DFT results

r²SCAN run on MoWO6 [No. 99], -2.4% uniaxial deformation along [110] (remark: doubtful) finished: effective mass of electrons = 0.28 m_e
PET-OMat-S (machine-learned potential) run on Ti2V2Si4As3P [No. 107] finished: B0 = 140 GPa
GGA-PBEsol run on Ga2Al2B3N7 [R3m] finished: effective mass of electrons = 0.43 m_e
r²SCAN run on Fe4PdMn4 [No. 139] finished: density of electronic states g(E) within roughly 0.2 eV on either side of the Fermi level = 0.629 states/eV per atom, degree of spin polarisation around EF = -51.05 %, largest atomic spin magnetic moment = 3.735 μB
r²SCAN run on Cs6TaNbPo8 [P-43m] finished: average volume per atom = 51.7 Å3/atom
rev-vdW-DF2 run on Ti3VSe3Te5 [No. 156] finished: net magnetic moment μ = 0.07 Bohr magnetons per atom
r2SCAN+D4+SOC run on Cu2CdSiS2Se2 [C2] finished: effective mass of electrons = 0.16 m_e
r²SCAN run on Al8P5Sb3 [No. 38] (remark: doubtful) finished: effective mass of electrons = 0.35 m_e